First-principles data

compound, space group, system, theory, result, measured
Ba3SrZn2W2O12, R3m, -, DFT (r2SCAN), mass density 7.49 g/cm^3; E_compound − E_competing phases 6 meV/atom; atomization energy per atom 5.74 eV/atom, -
CuPN2, I-42d, -, hybrid DFT (HSE06), calculated E_gap 3.3 eV, -
Sc5As4S, Immm, -, DFT (r2SCAN), calculated E_gap 0.0 eV, -
BaAu2GeSe4, I222, (001) surface, DFT (r2SCAN), specific surface energy 0.3 J m⁻², -
ZnSiAsP, I2_12_12_1, -, HSEsol, calculated E_gap 1.7 eV, -
strontium nickel silicide SrNiSi, P-6m2, -, "Meep, on r2SCAN", WGP extinction ratio at 365 nm 10.8 dB; 365 nm transmittance as a wire-grid polarizer 57 %, -
magnesium orthovanadate, R-3m, -, DFT (r2SCAN), mass density 3.53 g/cm^3; E_compound − E_competing phases 19 meV/atom; atomization energy per atom 5.68 eV/atom, "Mg3V2O8 (orthorhombic, Cmce): density 3.473 g/cm³ (calculated from X-ray cell)"
barium strontium oxide BaSrO2, R-3m, -, hybrid DFT (HSE06), calculated minimum direct band gap 3.98 eV, -
praseodymium ruthenium boride PrRu3B2, P6/mmm, -, DFT (r2SCAN), shear modulus μ 107 GPa; E-modulus 277 GPa, -
BaMg4Pb2, P42/mnm, no spin, DFT (r2SCAN), bulk modulus B 37 GPa, -
ScZrOs2, Fm-3m, -, DFT (r2SCAN), enthalpy of formation -0.6 eV/atom, -
aluminum tin oxide Al4SnO7, Pmn2_1, -, Boltzmann equation in the hybrid HSE06, "relative coherence contribution to the lattice thermal conductivity at 300 K (BTE, HSE06) 4.48 %; average phonon linewidth-to-frequency ratio at 300 K from the Boltzmann transport equation with HSE06 1.09 %", -
(10-12)-oriented 4H-elemental silver surface, -, -, DFT (r2SCAN), work function Φ 4.2 eV, "Ag (fcc (A1), Fm-3m): work function 4.5 eV"
manganese tantalum oxide MnTaO4, P-1, -, r2SCAN+U, shear modulus μ 81 GPa; E-modulus 211 GPa, -
calcium titanium tin oxide CaTi2SnO6, Pmn2_1, -, hybrid DFT (HSE06), calculated minimum direct band gap 2.07 eV, -
Sr2GaGeN, P2_1/m, temperature: 300, "Boltzmann equation in PET-MAD, on a structure that the potential relaxed and DFT didn't", "direction-averaged lattice thermal conductivity at 300 K from the phonon BTE with a machine-learning interatomic potential 3.59 W m-1 K-1; BTE-calculated κ_latt in the direction of easiest heat flow at 300 K (ML interatomic potential) 5.26 W m-1 K-1; Boltzmann-transport lattice thermal conductivity κl along the poorest-conducting direction at 300 K from a machine-learned force field 2.17 W m-1 K-1; ratio of κL along the most conductive direction to that along the least conductive at 300 K (Boltzmann transport, ML interatomic potential) 2.42; MLIP-BTE average κ_lat at 300 K with no isotope scattering 3.65 W m-1 K-1; mode-averaged relative phonon linewidth ⟨Γ/ω⟩ (MLFF + BTE, 300 K) 1.83 %", -